Computed values

compound, symmetry, case, functional, remark, surface energy [J/m²]
Co-Pd-Ni compound Co5PdNi6, "Cmmm, #65", "(010) surface, film 5.2 angstroms in thickness", EAM (force field), -, 2.0
In3Te, R-3m, "(11-20) surface, 4.1 Å film", TM, doubtful: it includes the strain energy of another functional's geometry, 0.5